compound; space group; system; functional; remark; ionization potential [eV]
PtNi₂F₈; -; (001)-oriented slab, slab thickness of about 8 Å, surface indexed in the ordered cell; r²SCAN; not the ground state; 7.38
orthorhombic Zn₂Hg₂MgTe₅; No. 44; (100) face, d_slab = 8.9 Å; HISS; -; 5.77
monoclinic CuLi₅O₄; No. 12; (100) face, d_slab = 6.7 Å; HSE06; -; 6.54
Ge₃N₄; -; (0001)-oriented slab, around 8 angstroms thick, outermost nitrogen swapped out for phosphorus; GGA-PBEsol; -; 5.78
Bi3AsTe3; P21/m; (010) surface, 4.3 Å film; GGA-PBEsol; -; 4.70
orthorhombic AlCsH₂; No. 63; (100) face, d_slab = 5.9 Å; N12-SX; -; 1.94
Pd₂GeO₆; -; N substituting for O (next to 2 Ge and 1 Pd) in a sheet, 1 in every 30 substituted; r²SCAN; doubtful; 8.17
monoclinic WCa₂O₅; No. 5; (001) face, d_slab = 21.5 Å; HSE06; -; 6.28
monoclinic Hg₄TeSO₈; No. 3; two-dimensional crystal, layer count 2; LDA; doubtful; 8.11
Ba4SSe3; R-3m; (11-20) surface, 9.2 Å film; HISS; -; 4.71
monoclinic ScSb₅Se₆Te₃; No. 8; two-dimensional crystal, number of layers: 1; HISS; doubtful; 5.13
orthorhombic MgSr₂Sb₂; No. 36; (100) face, d_slab = 7.1 Å; r²SCAN; -; 3.81
rhombohedral InSbSnS; No. 160; (112̄0) face, d_slab = 4.8 Å; LDA; -; 5.00
tetragonal AlInCu₂Te₄; No. 121; (100) face, d_slab = 9.1 Å; GGA-PBEsol; -; 4.59
Ag2HgGeSe4; I-42m; (100) surface, 8.8 Å film; r²SCAN; -; 5.83
LaAgOSe; P4/nmm; (100) surface, 6.1 Å film; GGA-PBEsol; -; 3.66
orthorhombic MoWSSe₃; No. 26; two-dimensional crystal, layer count 2; HSE12+SOC; doubtful; 5.81
monoclinic BiYO₄; No. 13; (001) face, d_slab = 8.2 Å; LDA; -; 7.53
monoclinic CuYBaSe₃; No. 11; (010) face, d_slab = 8.2 Å; r²SCAN; -; 4.77
hexagonal PdBaO₃; No. 186; (112̄0) face, d_slab = 11.3 Å; r²SCAN; -; 4.96
antifluorite Mg₂Ge; -; (111) face, d_slab = 11.0 Å; HSE06@PBE; -; 3.51
trigonal CrKS₂; No. 164; (112̄0) face, d_slab = 5.4 Å; HSE06; -; 4.08
trigonal Al₄PAs₃; No. 156; (112̄0) face, d_slab = 4.0 Å; r2SCAN+rVV10; -; 6.02
rhombohedral TlLiKSb; No. 160; (112̄0) face, d_slab = 7.1 Å; N12; -; 3.16
SnLiBr₃; -; neutral Sn-site vacancy in a sheet, 20 atoms per supercell; GGA-PBEsol; doubtful; 6.09
tetragonal Cd₄MgO₅; No. 82; (100) face, d_slab = 15.7 Å; r²SCAN; -; 5.80
LaSF; P-6m2; (11-20) surface, 16.4 Å film; HSE06; -; 5.68
rhombohedral Y₂GeCl₂; No. 166; two-dimensional crystal, layer count 3; HSE06+D3; -; 4.48
RbKSb2S4; C2; (100) surface, 7.6 Å film; r2SCAN+D3(BJ); -; 4.29
monoclinic LaTeO₄F; No. 12; (010) face, d_slab = 7.6 Å; LDA; -; 7.61
monoclinic Sr₃Si₂As₄; No. 15; (001) face, d_slab = 6.2 Å; GGA-PBEsol; doubtful: this method may have relaxed the cell to another structure than the given one; 4.25
In4N3As; P3m1; (11-20) surface, 5.5 Å film; PBEsol+D3(BJ); -; 4.98